First-principles data

HSE06 ΔSCF on r²SCAN geometries run on amorphous In-Ga-Zn-O (In:Ga:Zn = 2:1:1), O atom (neighbours Ga at 1.82 Å (which has 4 O), Zn at 2.08 Å (4 O), Zn at 2.09 Å (4 O), In at 2.26 Å (4 O); 2.1 Å from the defect) at an O vacancy (charge 0; the missing O was bonded to 1 In and 2 Ga; nearest metals In at 1.6 Å, Ga at 1.7 Å, Ga at 2.2 Å, Zn at 3.4 Å and Zn at 3.5 Å) (remark: not checked against measurements; a learned potential made the glass) finished: O 1s core-level shift (CLS) from the mean O binding energy in the pristine film = 0.28 eV
r²SCAN ΔSCF run on a-InZnO (In:Zn = 1:3), O atom (neighbours In at 2.16 Å (which has 5 O), In at 2.21 Å (5 O), In at 2.32 Å (5 O), Zn at 2.48 Å (5 O); 1.65 Å from the defect) at an O vacancy (charge +2; the missing O was bonded to 3 In and 1 Zn; nearest metals In at 2.0 Å, Zn at 2.3 Å, In at 2.4 Å, In at 2.7 Å and In at 3.5 Å) (remark: not checked against measurements; a learned potential made the glass; includes a lasting rearrangement of the glass; without the cell's charged background, about 0.2 eV higher per unit of positive charge) finished: O 1s core-level shift (CLS) from the mean O binding energy in the pristine film = -0.18 eV